crystal, space group, system, functional, remark, result
TlFe2Se2, I4/mmm, -, DFT (r2SCAN), -, average volume per atom 21.7 Å³ per atom
IrK4O4, No. 12, -, DFT (r2SCAN), -, largest atom-resolved magnetic moment 1.17 Bohr magnetons; spontaneous magnetization 0.00 T; energetic preference for ferromagnetism over the lowest-lying alternative ordering -1 meV per magnetic atom
FeAs3O6, No. 161, -, r²SCAN+U, -, average volume per atom 14.6 Å³ per atom
MgNbF7, Imma, -, DFT (r2SCAN), -, total magnetic moment per atom 0.00 Bohr magnetons per atom
Ti3Ge, Pm-3m, -, DFT (r2SCAN), -, formation energy -0.41 eV/atom
MnCo3O6, No. 146, -, DFT (PBE), -, total magnetic moment per atom 0.20 Bohr magnetons per atom
SrLa2O5, No. 194, -, hybrid DFT (HSE06), -, calculated direct gap E_g^dir 5.06 eV
CeSrN2, No. 166, -, DFT (r2SCAN), -, total magnetic moment per atom 0.00 Bohr magnetons per atom
RhLiK2Cl6, No. 225, -, an optimally tuned hybrid with spin-orbit coupling, -, calculated bandgap energy 4.76 eV
Pt2RbO3, No. 166, -, DFT (PBE), -, average volume per atom 18.9 Å³ per atom
6R-CaSi2, No. 166, -, DFT (r2SCAN), -, K_0 67 GPa
SrCaRh4Ge4, P4/mmm, no spin, DFT (r2SCAN), -, K_0 100 GPa
Hf4C3Br2, No. 166, -, r²SCAN+rVV10, -, formation energy -1.26 eV/atom
CaFeP2, Cccm, -, DFT (r2SCAN), -, average volume per atom 18.2 Å³ per atom
Np3Ru2Hg, P4/mmm, -, DFT (PBE), -, total magnetic moment per atom 1.07 Bohr magnetons per atom
CuAgK2F6, No. 123, -, DFT (r2SCAN), the magnetic order is undecided, largest atom-resolved magnetic moment 0.87 Bohr magnetons; spontaneous magnetization 0.00 T; absolute value of the spin polarization at E_F 0.0 %; energetic preference for ferromagnetism over the lowest-lying alternative ordering -1 meV per magnetic atom